Relaxed structures from a DFT study of an O vacancy near the interface of amorphous ZrO2 on amorphous SiO2

They can include metastable forms and reference structures, such as a clean host or a free molecule. Learned potentials proposed many of the starting structures, and made any amorphous part.

A periodic cell (O299Si70Zr80, charge +1, net moment 1 μB), relaxed in HSE06:
449
Lattice="11 11 0 -11 11 0 0 0 24.5741" pbc="T T T"
O -3.967 14.7 0.056
O 6.991 14.725 0.133
Zr -2.943 18.388 0.056
Zr -2.98 7.375 0.165
Si -3.022 13.374 0.181
Si 7.962 13.419 0.239
Zr -7.746 10.826 0.253
Zr 3.296 10.793 0.262
O 0.621 19.77 0.332
O 0.749 8.749 0.548
O 1.213 3.317 0.611
O 1.178 14.269 0.568
Zr -6.719 7.661 0.897
O -3.986 12.265 0.934
Zr 4.327 7.619 0.959
O 7.02 12.289 0.965
O -1.709 2.841 1.096
O -1.715 13.813 1.069
Zr -0.399 4.689 1.21
O 6.251 8.028 1.191
O -9.472 11.325 1.228
Zr -0.397 15.671 1.162
Zr -0.257 21.351 1.225
O -4.811 8.038 1.259
O 1.615 11.292 1.298
O -2.006 8.733 1.434
Zr -0.21 10.406 1.366
O -2.285 16.872 1.446
O -1.995 19.748 1.375
O -2.286 5.869 1.538
Zr -3.761 10.104 1.52
Zr 7.252 10.11 1.499
O -7.687 9.281 1.936
O 3.431 9.308 1.945
O -7.077 11.889 1.911
O 3.969 11.927 1.91
O -1.994 11.154 2.024
O 9.044 11.171 1.996
Zr -8.803 13.146 2.149
Zr 2.207 13.137 2.113
O 0.64 16.902 2.319
O 0.64 5.917 2.356
O 3.431 6.726 2.54
O 3.459 17.731 2.509
O -6.84 14.371 2.554
O 4.166 14.415 2.568
Zr -5.354 12.969 2.755
Zr 5.654 12.998 2.754
O 0.163 12.481 2.946
O 0.214 20.11 2.894
O 0.212 1.601 3.026
O 0.19 9.147 3.011
O -5.19 10.813 2.966
O 5.845 10.831 2.965
O -3.641 14.035 2.986
O 7.391 14.042 3.033
Zr -1.751 12.919 3.134
Zr -3.137 16.009 3.133
Zr -1.725 1.926 3.153
O -1.208 15.171 3.222
O -1.169 4.167 3.275
Zr -3.107 5.012 3.256
Zr 1.66 7.694 3.314
O 7.548 9.163 3.311
Zr 1.682 18.677 3.284
O -3.477 9.155 3.352
Zr -1.647 19.306 3.42
O 1.651 3.579 3.495
Zr -1.669 8.309 3.468
O 1.536 14.511 3.455
Zr -7.301 10.471 3.56
Zr 3.73 10.504 3.562
O -5.063 16.504 3.631
Zr 3.945 5.061 3.729
O -5.023 5.521 3.711
Zr 3.998 16.108 3.735
O -8.464 12.03 3.988
O 2.537 12.053 3.972
O -2.681 17.665 4.287
Zr 0.389 5.05 4.413
O -2.648 6.68 4.393
O -2.81 11.622 4.422
O 8.232 11.617 4.411
Zr 0.368 16.034 4.365
O -0.065 7.16 4.498
O -0.074 18.158 4.461
O -8.276 8.798 4.565
O 2.739 8.822 4.56
O 2.201 17.008 4.643
O 2.206 6.031 4.691
O -5.646 12.713 4.693
O 5.347 12.719 4.682
Zr -4.312 10.127 4.914
Zr 6.713 10.132 4.892
Zr 1.138 2.044 5.087
Zr 1.128 13.038 5.062
O -1.008 13.383 5.222
O -0.996 2.384 5.275
O -6.309 10.183 5.266
O 4.716 10.198 5.265
O -1.736 20.085 5.336
O 3.889 3.904 5.415
O -1.735 9.108 5.375
O 3.871 14.898 5.393
O -3.366 4.444 5.52
O 6.187 8.212 5.507
O -3.406 15.429 5.455
O -4.825 8.195 5.555
O 4.517 6.314 5.661
O -10.705 11.207 5.723
O 0.285 11.208 5.696
Zr -4.434 17.253 5.661
O 4.491 17.309 5.667
Zr -4.446 6.243 5.787
O 1.269 3.925 5.912
O 1.255 14.925 5.879
O -0.846 16.335 6.045
O -0.817 5.347 6.109
Zr -1.783 11.397 6.148
Zr -6.853 8.393 6.244
Zr 4.17 8.4 6.235
Zr 9.22 11.415 6.162
Zr -1.155 7.354 6.327
Zr -1.16 18.341 6.295
Zr -6.521 13.214 6.442
Zr 4.46 13.215 6.427
Zr -1.984 14.677 6.598
Zr -1.938 3.68 6.664
Zr 2.787 5.183 6.698
O 7.323 10.701 6.749
O 2.425 12.643 6.702
O -8.556 12.655 6.721
Zr 2.763 16.172 6.671
O -3.677 10.681 6.769
O -2.95 17.757 7.109
O -2.922 6.783 7.168
O 0.492 8.104 7.235
Zr 0.918 10.147 7.223
O 0.474 19.088 7.207
Zr -10.112 10.131 7.258
O -2.593 12.865 7.251
O 8.402 12.877 7.269
O -8.182 9.707 7.434
O 2.842 9.714 7.413
O 3.206 7.03 7.58
O -6.098 11.566 7.642
O 4.902 11.571 7.634
O 3.194 18.018 7.578
O -5.052 13.88 7.708
O 5.93 13.888 7.686
O -1.099 10.372 7.833
O 9.872 10.375 7.835
O 3.459 3.696 8.049
O -5.896 8.754 7.997
O 5.122 8.756 7.992
O 3.441 14.691 8.023
O 1.279 5.536 8.123
O 1.249 16.538 8.089
O 0.092 3.046 8.189
O -5.142 5.763 8.204
O 0.092 14.023 8.165
Zr -4.203 11.977 8.337
Zr 6.784 11.996 8.334
O -5.177 16.756 8.276
O -2.133 15.292 8.518
O -2.143 4.263 8.601
Zr 1.874 13.244 8.641
Zr 1.885 2.252 8.651
O -9.998 11.422 8.793
O 1.037 11.387 8.789
Zr 1.684 7.434 8.905
Zr 1.675 18.43 8.889
Zr -3.175 6.044 9.089
Zr -6.972 10.354 9.077
Zr 4.027 10.364 9.068
Zr -3.188 17.034 9.051
Zr -0.143 15.638 9.333
O -1.18 17.525 9.349
Zr -0.122 4.643 9.383
O -1.162 6.52 9.372
Zr -6.09 7.365 9.431
Zr 4.925 7.377 9.434
Zr -5.844 14.999 9.382
Zr 5.141 14.999 9.362
O -4.911 10.447 9.713
O 6.094 10.461 9.71
O -7.601 12.302 9.671
O 3.412 12.312 9.66
O 0.435 19.937 9.728
O -7.803 8.505 9.764
O 3.206 8.519 9.76
O 0.44 8.916 9.791
Zr -0.818 10.75 9.827
Zr 10.164 10.798 9.832
O -2.555 12.078 9.758
O 8.453 12.11 9.759
O -4.059 7.615 9.904
O 6.958 7.622 9.902
O 3.811 5.807 10.1
O 3.82 16.782 10.061
O -4.995 13.2 10.193
O 6.016 13.219 10.165
O -4.089 4.62 10.306
O -4.046 15.589 10.297
O 1.426 14.567 10.431
O 1.436 3.569 10.479
O 1.104 6.255 10.6
O 1.098 17.268 10.582
Zr -2.993 13.848 10.736
Zr 8.02 13.896 10.707
O -1.905 9.265 10.807
O 9.093 9.297 10.786
O -1.127 3.725 11.041
O -1.152 14.721 10.997
Zr -0.578 18.66 11.02
Zr -0.566 7.629 11.066
Zr -3.926 9.356 11.105
Zr 7.078 9.376 11.102
O -0.113 0.96 11.208
O -0.11 11.964 11.164
O 4.026 14.648 11.165
O -6.956 14.652 11.181
O -5.877 8.326 11.416
O 5.14 8.338 11.429
O -7.097 10.582 11.44
O 3.911 10.589 11.428
Zr 2.653 5.097 11.596
Zr -6.767 12.669 11.574
Zr 4.216 12.675 11.573
Zr 2.627 16.082 11.59
O -2.081 6.584 11.969
Zr 0.27 13.649 12.031
O -2.073 17.65 11.977
Zr 0.284 2.638 12.086
Si -6.81 9.282 12.349
Si 4.195 9.297 12.35
O -3.66 10.837 12.34
O 7.353 10.861 12.347
O -8.595 12.915 12.548
O 2.386 12.886 12.525
O -3.064 13.356 12.608
O 7.943 13.39 12.582
O 0.382 18.734 12.72
O 0.402 7.593 12.767
O -3.757 8.131 13.102
O 7.269 8.211 13.137
O -8.078 8.666 13.147
O 2.917 8.684 13.128
O -5.507 12.56 13.075
O 5.499 12.589 13.058
O 3.485 5.904 13.224
Si -3.954 12.141 13.232
Si 7.052 12.182 13.208
O 1.025 15.353 13.167
O 3.485 16.875 13.206
O 0.939 4.31 13.3
Si -2.642 6.956 13.41
Si -2.624 18.022 13.419
O -5.793 9.677 13.584
O 5.203 9.723 13.585
O 0.322 1.821 13.944
O 0.289 12.9 13.895
Si -9.136 12.403 14.014
Si 1.801 12.381 13.98
O 1.843 10.8 14.069
O -3.318 5.734 14.221
O -8.95 10.839 14.164
O -3.321 16.804 14.21
Si 0.039 7.474 14.322
Si -4.825 8.597 14.281
Si 6.185 8.67 14.3
Si 0.063 18.544 14.276
O -1.57 7.676 14.397
O -1.545 18.714 14.418
Si -8.696 9.313 14.511
Si 2.24 9.318 14.471
O -1.337 15.194 14.461
Si 4.359 6.041 14.569
O -5.616 7.24 14.586
O 5.397 7.308 14.602
Si 0.262 15.558 14.621
Si 4.321 16.999 14.575
O -1.388 4.096 14.709
Si 0.208 4.511 14.757
O -3.533 11.84 14.763
O 7.47 11.923 14.761
O 5.01 15.545 14.819
O -5.914 15.6 14.764
O 0.466 17.13 14.913
O 0.377 6.086 15.049
O 0.924 19.672 15.037
O 0.925 8.599 15.051
O 2.739 13.018 15.106
O -8.242 13.123 15.133
Si -2.627 15.777 15.256
Si -2.705 4.774 15.376
O -3.921 9.29 15.425
O 7.076 9.397 15.456
O -7.648 9.216 15.734
O 3.317 9.322 15.67
O -3.747 14.745 15.826
Si -3.322 10.744 15.908
Si 7.691 10.847 15.912
O 3.583 6.287 15.991
O 0.68 14.828 16.002
O 7.148 14.782 15.981
O 3.523 17.288 15.976
Si -5.347 14.855 16.088
O 0.704 3.821 16.154
Si 5.524 14.817 16.175
O -1.783 10.778 16.433
O 9.276 10.934 16.393
O 4.903 13.339 16.442
O -5.987 13.393 16.366
O -2.079 16.587 16.539
O -2.203 5.684 16.624
Si -7.513 12.927 16.552
Si 3.347 12.907 16.591
O 0.273 12.36 17
O 0.396 1.366 17.122
O -7.707 11.438 17.099
Si -7.574 9.849 17.209
Si 3.379 9.875 17.176
O -4.175 11.114 17.223
O 3.08 11.443 17.191
O 6.983 11.239 17.307
Si 0.853 13.871 17.287
Si 1.027 2.883 17.401
Si 4.351 6.136 17.417
O -5.842 15.723 17.381
O 4.934 15.654 17.447
Si 4.256 17.137 17.42
O 2.62 2.821 17.604
O -5.436 7.066 17.641
Si 10.188 11.443 17.595
Si -0.997 11.556 17.624
O 2.452 13.85 17.555
O 5.532 7.209 17.696
O 4.873 9.759 17.7
O -6.164 9.547 17.865
O 2.458 8.976 18.142
Si -2.054 16.629 18.139
Si -2.087 5.614 18.216
O -8.636 9.136 18.193
Si -4.778 10.156 18.35
Si 6.18 10.331 18.365
O -1.898 12.672 18.401
O -2.113 4.034 18.646
O 3.258 6.418 18.575
O 0.096 14.352 18.64
O -0.619 17.174 18.629
O 3.198 17.579 18.56
O -0.762 6.356 18.74
O -3.87 8.852 18.694
O -3.131 17.634 18.73
O -0.63 21.285 18.743
O 0.367 3.313 18.837
O -0.596 10.513 18.8
O -2.383 15.188 18.773
Si -4.481 7.363 18.904
Si 6.554 7.484 18.914
O 7.01 9.037 18.851
O -1.437 1.443 18.968
O -3.318 6.278 18.963
Si 2.672 7.795 19.23
Si -1.393 13.996 19.194
Si 2.579 18.921 19.256
Si -1.114 3.071 19.413
O 5.906 11.27 19.645
O -5.011 11.036 19.665
O 1.275 7.449 19.889
O 1.158 18.583 19.871
Si -0.327 18.002 19.993
Si -0.272 7.128 20.077
Si 9.796 11.056 20.064
O -5.205 7.196 20.331
Si -1.085 10.128 20.299
O 5.928 7.097 20.355
O 3.67 8.36 20.387
O -1.045 8.515 20.387
O -7.471 8.422 20.485
O -2.582 10.632 20.635
O 8.339 10.762 20.613
O -1.431 13.824 20.814
Si -3.999 11.365 20.862
Si 6.909 11.535 20.864
O -1.364 3.032 21.002
O -3.844 12.956 20.971
O 7.218 13.106 20.954
O -0.152 0.266 21.227
O -0.488 6.12 21.333
Si -6.388 7.577 21.348
Si 4.724 7.56 21.327
O -0.443 17.01 21.292
O -0.11 10.849 21.379
Si -2.727 13.779 21.794
Si -2.744 2.925 21.887
O 3.918 6.309 21.948
O 3.853 17.261 21.895
O -3.29 15.249 22.133
O -3.347 4.365 22.232
O -4.718 10.868 22.209
O 6.257 10.996 22.213
O 5.375 8.53 22.467
O -5.702 8.445 22.555
O 1.031 18.549 22.691
Si 0.388 0.468 22.772
O 0.975 1.984 22.814
O 0.997 7.56 22.82
Si 0.406 11.326 22.829
O 0.961 12.864 22.793
Si -0.309 17.586 22.807
Si -0.346 6.602 22.88
O -5.839 15.234 22.898
O 2.567 4.179 23.026
O -9.381 10.347 22.976
O 2.517 15.119 22.986
O 5.102 15.244 22.974
Si 3.864 5.177 23.117
Si 3.771 16.169 23.099
Si 6.104 9.76 23.225
O 1.712 10.297 23.161
O -2.51 13.033 23.234
O -1.592 18.454 23.213
O -1.635 7.431 23.327
Si -4.934 9.694 23.257
O 8.447 13.108 23.273
Si -4.332 15.612 23.327
Si -4.415 4.659 23.434
Si 1.52 19.765 23.602
Si 1.928 13.797 23.723
O -4.193 17.148 23.715
Si 1.965 2.869 23.764
Si 1.57 8.711 23.765
O -4.31 6.181 23.856
O 10.363 11.121 23.929
O -0.19 16.427 23.936
O -0.219 5.395 23.957
O -3.549 9.336 24.017
O 7.496 9.386 23.955
O -0.576 11.044 24.05
O 3.155 8.639 24.109
O -7.924 8.74 24.058
O -7.911 12.832 24.299
O 3.075 12.806 24.302
O 3.941 5.948 24.526
O -5.796 10.251 24.528
O 5.259 10.292 24.513
O 3.791 17.003 24.474

A periodic cell (O299Si70Zr80), relaxed in HSE06:
449
Lattice="11 11 0 -11 11 0 0 0 24.5741" pbc="T T T"
O 7.039 14.68 0.036
Zr -2.969 7.364 0.113
O -3.954 14.704 0.088
Si -2.993 13.39 0.204
Si 8.013 13.384 0.199
Zr -2.99 18.373 0.171
Zr -7.711 10.767 0.295
Zr 3.275 10.771 0.283
O 0.759 8.71 0.495
O 0.784 19.699 0.527
O 1.187 3.284 0.566
O 1.173 14.319 0.569
Zr 4.309 7.587 0.941
O -3.945 12.27 0.949
O 7.057 12.266 0.947
Zr -6.674 7.581 0.953
O -1.698 2.836 1.107
O -1.689 13.831 1.094
Zr -0.418 15.703 1.145
Zr -0.401 4.671 1.174
O -4.763 7.986 1.219
O 6.214 8.005 1.254
Zr -0.22 10.331 1.295
O -9.417 11.282 1.324
O 1.571 11.285 1.318
Zr -0.211 21.332 1.304
O -1.982 8.742 1.403
O -1.981 19.748 1.439
O -2.295 5.87 1.513
Zr -3.727 10.11 1.501
Zr 7.281 10.125 1.524
O -2.299 16.869 1.524
O 3.394 9.279 1.94
O -7.035 11.894 1.93
O 3.959 11.89 1.92
O -7.59 9.279 1.955
O -1.943 11.157 2.017
O 9.065 11.166 2.02
Zr -8.777 13.141 2.12
Zr 2.218 13.144 2.111
O 0.631 5.906 2.329
O 0.628 16.91 2.31
O 3.428 6.697 2.525
O -6.815 14.378 2.55
O 4.183 14.375 2.549
O 3.432 17.697 2.532
Zr -5.332 12.968 2.756
Zr 5.662 12.971 2.76
O 0.211 1.589 3.022
O 0.199 9.116 2.98
O -5.148 10.813 2.967
O 5.84 10.818 2.967
O 0.216 12.595 3.019
O -3.608 14.027 3.023
O 7.383 14.031 3.014
O 0.207 20.134 2.996
Zr -1.721 12.923 3.143
Zr -1.725 1.928 3.155
Zr -3.128 5.005 3.215
O -1.177 15.167 3.243
Zr -3.122 15.998 3.233
O -1.185 4.166 3.258
Zr 1.663 7.672 3.3
O -3.467 9.131 3.314
O 7.537 9.155 3.342
Zr 1.668 18.682 3.298
Zr -1.662 8.282 3.437
O 1.647 3.574 3.464
O 1.661 14.578 3.468
Zr -1.656 19.304 3.462
Zr -7.273 10.485 3.571
Zr 3.714 10.482 3.56
Zr 3.953 5.051 3.733
O -5.056 5.483 3.689
Zr 3.946 16.046 3.736
O -5.052 16.489 3.687
O -8.447 12.044 3.989
O 2.556 12.048 3.982
Zr 0.378 5.034 4.386
O -2.668 6.659 4.361
O -2.785 11.604 4.41
O 8.21 11.612 4.416
Zr 0.381 16.035 4.372
O -2.668 17.673 4.365
O -0.076 7.142 4.478
O -0.072 18.143 4.471
O -8.265 8.803 4.563
O 2.729 8.803 4.559
O 2.196 6.019 4.675
O -5.655 12.71 4.684
O 5.357 12.711 4.693
O 2.195 17.021 4.671
Zr -4.283 10.097 4.899
Zr 6.697 10.122 4.909
Zr 1.133 2.032 5.062
Zr 1.137 13.038 5.057
O -1.008 2.374 5.259
O -1.754 9.085 5.345
O -6.28 10.174 5.268
O 4.7 10.184 5.265
O -1.006 13.373 5.251
O 3.874 3.893 5.41
O 3.869 14.889 5.414
O -1.731 20.094 5.367
O -3.381 4.424 5.503
O -4.823 8.176 5.532
O 6.173 8.192 5.537
O -3.375 15.434 5.494
Zr -4.459 6.22 5.747
O 4.491 6.305 5.67
O -10.712 11.201 5.715
O 0.288 11.201 5.698
Zr -4.457 17.237 5.742
O 4.487 17.297 5.676
O 1.256 3.913 5.889
O 1.252 14.917 5.888
O -0.829 5.333 6.086
Zr -1.784 11.401 6.147
O -0.827 16.332 6.074
Zr -6.849 8.382 6.239
Zr 4.149 8.388 6.24
Zr 9.214 11.401 6.156
Zr -1.17 7.337 6.306
Zr -1.163 18.332 6.307
Zr -6.541 13.197 6.429
Zr 4.459 13.198 6.434
Zr -1.95 3.668 6.646
Zr -1.946 14.667 6.638
Zr 2.763 5.174 6.687
O -8.572 12.639 6.711
O 2.426 12.639 6.711
Zr 2.758 16.172 6.69
O -3.676 10.676 6.755
O 7.317 10.684 6.761
O -2.939 6.76 7.146
O -2.937 17.768 7.144
O 0.47 8.089 7.219
Zr -10.112 10.124 7.246
Zr 0.898 10.132 7.229
O 0.472 19.08 7.223
O -2.606 12.863 7.253
O 8.392 12.865 7.26
O -8.18 9.706 7.425
O 2.825 9.706 7.423
O 3.175 7.026 7.569
O -6.1 11.553 7.632
O 4.897 11.554 7.638
O 3.174 18.023 7.574
O -5.073 13.875 7.682
O 5.922 13.875 7.695
O -1.117 10.36 7.824
O 9.872 10.364 7.833
O 3.437 3.685 8.032
O -5.896 8.737 7.996
O 5.105 8.74 7.999
O 3.433 14.688 8.036
O 1.255 5.528 8.113
O 1.249 16.532 8.122
O 0.072 3.036 8.163
O -5.166 5.755 8.226
O 0.072 14.034 8.163
O -5.169 16.759 8.218
Zr -4.215 11.974 8.328
Zr 6.782 11.981 8.338
Zr 1.861 2.241 8.636
O -2.157 4.257 8.581
Zr 1.863 13.241 8.643
O -2.155 15.263 8.564
O -10.007 11.406 8.786
O 1.007 11.396 8.782
Zr 1.668 7.425 8.899
Zr 1.671 18.426 8.911
Zr -3.191 6.034 9.072
Zr -6.976 10.345 9.068
Zr 4.019 10.354 9.074
Zr -3.196 17.032 9.062
Zr -0.144 4.63 9.368
O -1.185 6.506 9.38
Zr -6.09 7.36 9.444
Zr 4.908 7.366 9.444
Zr -5.861 14.992 9.35
Zr 5.132 14.995 9.367
Zr -0.148 15.633 9.366
O -1.202 17.499 9.404
O -7.61 12.288 9.644
O -4.914 10.443 9.711
O 6.083 10.443 9.715
O -2.556 12.084 9.746
O 3.396 12.303 9.656
O 0.424 19.922 9.744
O -7.803 8.503 9.766
O 3.193 8.505 9.764
O 0.427 8.914 9.762
Zr -0.837 10.757 9.821
Zr 10.153 10.769 9.827
O 8.443 12.096 9.751
O -4.057 7.607 9.913
O 6.94 7.594 9.931
O 3.797 5.788 10.057
O 3.802 16.786 10.068
O -4.997 13.201 10.154
O 6.003 13.206 10.17
O -4.09 4.609 10.305
O -4.085 15.602 10.295
O 1.418 3.548 10.445
O 1.418 14.555 10.435
O 1.09 6.251 10.597
O 1.089 17.268 10.62
Zr -2.995 13.87 10.701
Zr 8.012 13.884 10.705
O -1.915 9.267 10.794
O 9.072 9.27 10.781
O -1.137 3.712 11.024
O -1.149 14.714 11.015
Zr -0.577 7.636 11.061
Zr -3.929 9.363 11.116
Zr 7.062 9.361 11.12
O -6.972 14.641 11.139
Zr -0.58 18.658 11.065
O -0.123 0.945 11.19
O -0.118 11.95 11.171
O 4.025 14.643 11.166
O -5.871 8.328 11.428
O 5.12 8.33 11.435
O -7.109 10.575 11.428
O 3.894 10.583 11.425
Zr -6.785 12.664 11.546
Zr 2.627 5.072 11.575
Zr 4.225 12.668 11.568
Zr 2.623 16.074 11.602
O -2.065 6.612 12.018
Zr 0.27 13.628 12.046
Zr 0.277 2.62 12.07
O -2.015 17.646 12.11
O -3.64 10.866 12.325
O 7.36 10.866 12.321
Si -6.798 9.294 12.358
Si 4.187 9.3 12.357
O -8.601 12.916 12.519
O 2.387 12.893 12.516
O -3.077 13.388 12.574
O 7.942 13.389 12.576
O 0.4 18.879 12.734
O 0.398 7.695 12.751
O -5.517 12.578 13.029
O -3.73 8.187 13.133
O 5.505 12.578 13.053
O 0.962 4.33 13.22
O 3.508 5.892 13.155
O 7.258 8.206 13.158
O -8.03 8.67 13.197
O 2.927 8.691 13.164
Si -3.964 12.174 13.2
Si 7.062 12.173 13.209
O 1.004 15.355 13.165
O 3.494 16.889 13.193
Si -2.62 7.01 13.456
Si -2.581 18.096 13.527
O -5.765 9.73 13.566
O 5.212 9.74 13.57
O 0.34 1.833 13.925
O 0.306 12.879 13.906
Si -9.115 12.42 14.006
Si 1.837 12.416 13.995
O 1.957 10.844 14.144
O -8.918 10.856 14.152
O -3.312 5.813 14.284
Si 0.065 7.53 14.311
Si -4.814 8.656 14.297
Si 6.166 8.678 14.315
Si 0.089 18.645 14.289
O -1.541 7.736 14.428
O -3.243 16.939 14.432
Si 4.322 6.055 14.533
Si 2.291 9.339 14.522
O -1.352 15.199 14.511
O -1.508 18.879 14.461
O -1.382 4.151 14.602
O -5.621 7.3 14.572
O 5.342 7.333 14.607
Si -8.636 9.347 14.553
Si 0.248 15.602 14.616
Si 4.332 17.042 14.56
Si 0.222 4.536 14.685
O -3.576 11.916 14.746
O 7.507 11.895 14.739
O 5.042 15.601 14.81
O -5.89 15.655 14.775
O 0.431 17.183 14.843
O 0.413 6.111 14.966
O 0.95 8.639 15.064
O 2.761 13.146 15.077
O -8.189 13.152 15.086
O 1.005 19.687 15.098
Si -2.662 4.797 15.374
O -3.93 9.374 15.447
Si -2.557 15.837 15.406
O 7.061 9.387 15.462
O 3.364 9.301 15.726
O -7.579 9.291 15.774
O 3.413 6.274 15.876
Si 7.725 10.834 15.917
Si -3.381 10.855 15.925
O 3.511 17.328 15.947
O 0.703 3.805 16.046
O 7.177 14.814 15.966
O -3.756 14.906 16.007
O 0.732 14.92 15.999
Si 5.559 14.882 16.173
Si -5.38 14.967 16.154
O 9.27 10.876 16.435
O 4.914 13.415 16.449
O -6 13.491 16.412
O -1.859 10.972 16.485
O -2.087 5.632 16.631
Si -7.531 13.003 16.55
Si 3.359 12.977 16.565
O -1.794 16.505 16.669
O 0.25 12.499 17.03
O 0.389 1.345 17.091
O -7.723 11.512 17.1
O 3.024 11.498 17.085
Si 3.355 9.937 17.208
O -4.285 11.228 17.204
O 6.916 11.255 17.242
Si 0.955 2.872 17.334
Si -7.605 9.93 17.255
Si 0.888 13.986 17.302
Si 4.07 6.182 17.359
O -6.015 15.838 17.384
O 4.993 15.764 17.429
Si 4.254 17.218 17.391
O 2.56 2.888 17.557
O -5.497 7.23 17.586
O 2.486 13.915 17.555
O 5.102 7.386 17.681
Si 10.081 11.562 17.674
Si -1.047 11.749 17.658
O 4.789 9.911 17.857
O -6.241 9.679 18.025
Si -2.076 5.707 18.234
O 2.393 9.062 18.159
O -8.68 9.163 18.183
Si -2.162 16.84 18.201
O -3.665 17.348 18.22
Si 6.229 10.314 18.335
Si -4.835 10.313 18.394
O -1.879 12.932 18.431
O 2.943 6.423 18.496
O 9.259 12.698 18.513
O 3.177 17.611 18.533
O 7.017 8.92 18.603
O 0.258 3.383 18.706
O -0.765 6.51 18.711
Si 6.331 7.46 18.723
O -3.922 9.013 18.717
O 0.189 14.513 18.674
O -3.327 6.483 18.817
Si -4.523 7.509 18.845
O 10.416 10.425 18.785
O -0.668 10.676 18.811
O -1.207 17.992 18.779
O -2.194 4.234 18.863
O -2.176 15.497 19.082
Si 2.573 7.848 19.221
Si 2.533 18.939 19.236
Si -1.221 3.036 19.278
Si -1.284 14.188 19.286
O 6.106 11.115 19.706
O -5.001 11.231 19.691
O 1.101 18.559 19.801
O 1.197 7.643 19.971
Si -0.338 7.242 20.079
Si -0.476 18.586 20.096
O 5.92 7.126 20.26
O -5.245 7.249 20.264
Si -1.114 10.229 20.303
Si -0.983 20.959 20.303
O 3.648 8.309 20.358
O -1.139 8.62 20.377
O -7.542 8.417 20.495
O 8.493 10.421 20.671
O -2.584 10.764 20.682
O -1.245 2.898 20.905
Si 7.163 11.319 20.885
Si -3.994 11.502 20.903
O -1.328 13.883 20.892
O 7.42 12.895 20.954
O -3.799 13.087 21.018
O -0.555 6.204 21.311
Si 4.728 7.531 21.282
Si -6.396 7.618 21.323
O -0.729 17.49 21.289
O -0.076 10.9 21.356
O -0.035 21.803 21.352
Si -2.577 2.789 21.83
Si -2.647 13.853 21.843
O 3.958 6.251 21.903
O 3.892 17.301 21.937
O -3.249 4.223 22.127
O 6.399 10.913 22.235
O -4.707 10.973 22.241
O -3.207 15.319 22.208
O 5.385 8.481 22.446
O -5.673 8.529 22.476
O 1.015 1.845 22.795
O 1.052 7.512 22.792
Si -10.543 11.306 22.803
Si 0.436 11.344 22.812
O 1.008 12.877 22.807
O 1.028 18.557 22.779
Si -0.338 6.622 22.861
O -5.801 15.212 22.904
O 5.183 15.233 22.854
Si -0.399 17.721 22.861
O 2.596 4.096 22.994
O 2.586 15.123 23.006
Si 3.874 5.13 23.085
O 1.726 10.291 23.147
Si 3.867 16.151 23.089
Si -4.914 9.745 23.235
Si 6.101 9.713 23.233
O -9.242 10.284 23.173
Si -4.31 4.592 23.3
O -2.456 13.068 23.265
O 8.598 13.056 23.279
O -1.556 7.525 23.353
Si -4.311 15.622 23.361
O -1.573 18.636 23.429
Si 1.96 2.796 23.737
O -4.156 6.126 23.695
Si 1.594 8.687 23.719
Si 1.951 13.824 23.748
Si 1.608 19.685 23.743
O -4.205 17.158 23.757
O -0.247 5.392 23.922
O -0.303 16.446 23.874
O -3.536 9.349 23.994
O -0.568 11.045 24.011
O 10.45 11.009 24.002
O -7.82 8.607 24.109
O 3.168 8.625 24.091
O 7.451 9.345 24.05
O -7.922 12.803 24.367
O 3.061 12.828 24.387
O 3.916 5.923 24.487
O -5.756 10.282 24.529
O 5.208 10.284 24.47
O 3.952 16.911 24.507
